Simulation summary

* orthorhombic PtNi3 in Cmmm, substitutional Cu on the Ni site (Cu_Ni) (next to 8 Ni and 4 Pt), 16.7% Cu substitution: DFT (PBEsol) density of states within about 0.4 eV of the Fermi level 1.414 states/eV per atom, spin polarisation near the Fermi level -46.31 %, largest spin moment on one atom 0.728 μB
* CuIn5O8 in F-43m, neutral O vacancy (next to 4 In), 28-atom cell: r2SCAN+rVV10 density of states within about 0.4 eV of the Fermi level 0.264 states/eV per atom
* rock-salt ZrC in Fm-3m, neutral Zr vacancy, 32-atom cell: DFT-LDA density of states within about 0.4 eV of the Fermi level 0.267 states/eV per atom
* Hf3CN2 in Immm: LAK density of states within about 0.4 eV of the Fermi level 0.236 states/eV per atom
* trigonal TiMoN2 in P-3m1: r2SCAN meta-GGA density of states within about 0.4 eV of the Fermi level 0.351 states/eV per atom
* trigonal Sn2SiGe3 in P3m1: MS2 density of states within about 0.4 eV of the Fermi level 0.053 states/eV per atom
* hcp Ti, Ta on a lattice site (Ta_Ti), on 1 of 36 sublattice sites: r2SCAN meta-GGA (remark: doubtful: the average over energy may be far from the value at the Fermi level itself, and can even change the other way) density of states within about 0.4 eV of the Fermi level 1.089 states/eV per atom
* Al2B2P3N in Pm: SCAN density of states within about 0.4 eV of the Fermi level 0.061 states/eV per atom
* monoclinic ZrSnSe4 in P2/m, biaxial ε_∥ = -3% in (100) ({0001} in hexagonal indices): optB88-vdW (remark: doubtful) density of states within about 0.4 eV of the Fermi level 0.225 states/eV per atom
* trigonal VTaNbC3 in P3m1, neutral vanadium on the Nb site, 24 atoms/cell: DFT (PBE) density of states within about 0.4 eV of the Fermi level 0.410 states/eV per atom
* Si6CSn2Ge3 in Cm: DFT (PBE) density of states within about 0.4 eV of the Fermi level 0.183 states/eV per atom
* orthorhombic PtPdSi2 in Pmn21: DFT (PBE) density of states within about 0.4 eV of the Fermi level 0.269 states/eV per atom
* orthorhombic ordered CuIn0.5Al1.5 in Fmm2, neutral In on the Cu site (In_Cu), 36 atoms/cell: optB88-vdW density of states within about 0.4 eV of the Fermi level 0.321 states/eV per atom
* La3SeS2 in Immm: DFT (PBE) density of states within about 0.4 eV of the Fermi level 0.575 states/eV per atom, Drude plasma energy (mean over directions) 5.078 eV, resistivity times mean free path, ρλ (mean over directions) 12.79 10⁻¹⁶ Ω m², energy of mixing from LaS and LaSe in the Fm-3m structure 8.586 meV/atom
* ZrTiSnSe6, substitutional I on the Se site (I_Se) (next to 2 Sn and 1 Ti) in a sheet, 5.56% I substitution: r2SCAN meta-GGA density of states within about 0.4 eV of the Fermi level 0.172 states/eV per atom
* C54 TiSi2, substitutional Hf on the Ti site (Hf_Ti), 12.5% Hf substitution: DFT (PBE) density of states within about 0.4 eV of the Fermi level 0.357 states/eV per atom
* hexagonal ordered W0.5Mo0.5N in P63/mmc: DFT-LDA density of states within about 0.4 eV of the Fermi level 0.391 states/eV per atom
* tetragonal BaPtSi3 in I4mm, neutral C in an interstitial position (C_i), 25 atoms/cell: DFT (PBEsol) density of states within about 0.4 eV of the Fermi level 0.331 states/eV per atom
* orthorhombic ordered PtGe0.5Si0.5 in Pmn21, substitutional Ga on the Ge site (Ga_Ge), on 1 of 8 sublattice sites: DFT (PBE) density of states within about 0.4 eV of the Fermi level 0.248 states/eV per atom
* orthorhombic Hf2CSi in Pmc21: DFT (PBE) density of states within about 0.4 eV of the Fermi level 0.261 states/eV per atom
* bcc Ba, La on a lattice site (La_Ba), on 1 of 32 sublattice sites: DFT (PBEsol) density of states within about 0.4 eV of the Fermi level 1.413 states/eV per atom
* Hf2S2SeTe in Pm, neutral Te vacancy, 24-atom cell: DFT-LDA density of states within about 0.4 eV of the Fermi level 0.365 states/eV per atom
* monoclinic Ti3Nb2CN4 in Cm, substitutional Ta on the Nb site (Ta_Nb) (next to 2 C and 4 N), on 1 of 6 sublattice sites: r2SCAN meta-GGA density of states within about 0.4 eV of the Fermi level 0.387 states/eV per atom
* L12 AuCu3, neutral Au on the Cu site (Au_Cu), 32 atoms/cell: DFT (PBEsol) density of states within about 0.4 eV of the Fermi level 0.287 states/eV per atom